the aqueous cleavage of the Ge-Ge bond of GeH3-GeH3 (a cluster model of germanium) by water (direct reaction in pure water with no adduct, 3 more waters included explicitly, alternative to the lowest route found) was studied in LC-ωPBE-D3(BJ)/SMD//B3LYP-D4 (remark: this method missed its lab check; ωB97M-V's barriers for Ge and SiGe are far above those from measured etch rates), where its maximum Gibbs energy rise from the reactants or any minimum to a later transition state at 25 °C equals 178.9 kJ mol⁻¹. Within r2SCAN-D4/SMD//B3LYP-D4, the solution-phase Si-Si bond oxidation of Si(SiH3)2(OH)-SiH3 (Si cluster model, oxidizer: Br2, solvent: water) (one-step oxidation pathway at c_etchant = 1 M, model with 3 additional explicit H₂O) (remark: this method missed its lab check) is found to have a maximum Gibbs energy rise from the reactants or any minimum to a later transition state at 25 °C of 40.7 kJ mol⁻¹ and a base-10 logarithm of the per-bond Eyring rate in s⁻¹ at 25 °C and an etchant concentration of 1 mol L⁻¹ of 5.7.